According to DFT (PBEsol), the (001) surface plane of Fe₂Co₃ (I4/mmm, no. 139) (7.1 Å thin film) has a computed E_g of 0.00 eV.
According to HSE06@PBE, the (010) surface plane of InGaAlP₃ (Cm, no. 8) (8.0 Å thin film) has a computed lowest direct band-gap energy E_dir of 2.321 eV.
At the DFT-LDA level, a nanosheet of GeSb₂SeTe₃ (R3m, no. 160) (2 ML) shows a cleaving energy of 0.33 J/m2.
At the DFT (PBE) level, the (11-20) surface plane of SrMg₂N₂ (P-3m1, no. 164) (5.5 Å thin film) shows a conduction band minimum below the vacuum level of 3.19 eV.
According to DFT-LDA, Ti₃CN₂ (Immm, no. 71) has a near-Fermi-level density of states (DOS, window half-width ≈ 0.2 eV) of 0.357 states/eV per atom.
At the DFT (r2SCAN) level, the (100) surface plane of t-hafnia (7.2 Å thin film) shows a conduction band minimum below the vacuum level of 1.94 eV. Experimentally, HfO2 (phase not stated) has an electron affinity of 2.5 eV.
According to hybrid DFT (HSE06), the (010) surface plane of ordered GeSe₀.₅Te₀.₅ (Cm, no. 8) (4.0 Å thin film) has a conduction band minimum below the vacuum level of 3.86 eV.
At the DFT (r2SCAN) level, the (001) surface plane of cotunnite-type strontium hydride (14.4 Å thin film) shows a film thickness measured between the outermost atomic centers of 13.13 Å and a minimum nearest-neighbour distance of 2.389 Å.
At the DFT-LDA level, Ca6As3BrCl2 (P31m) (remark: doubtful) shows an orientationally averaged effective hole mass (harmonic average) of 1.001 m₀.
According to DFT (PBEsol), Zr₄CN₃ (C2/m, no. 12) has a near-Fermi-level density of states (DOS, window half-width ≈ 0.4 eV) of 0.282 states/eV per atom.
At the PET-MAD-S 1.6 (machine-learned potential) level, GaB₃P₄ (P-43m, no. 215) shows an atomic volume of 13.6 Å3/atom.
According to DFT (PBEsol), ordered Mg₀.₅Zn₀.₅O (P3m1, no. 156) has a formation energy of -2.08 eV/atom.
According to DFT (PBEsol), the (11-20) surface plane of MgIn₂TiN₄ (P-6m2, no. 187) (5.3 Å thin film) has a valence band maximum below the vacuum level of 4.51 eV.
According to r²SCAN+rVV10, a nanosheet of ordered SnSe₀.₅S₁.₅ (P-3m1, no. 164) (3 ML) has a valence band maximum below the vacuum level of 6.74 eV.
At the DFT (PBEsol) level, Heusler LiPd₂Ga (Fm-3m, no. 225) shows a computed E_g of 0.00 eV.
According to DFT (r2SCAN), the (10-10) surface plane of ScRuGe (P-62m, no. 189) (5.9 Å thin film) has a near-Fermi-level density of states (DOS, window half-width ≈ 0.2 eV) of 0.750 states/eV per atom.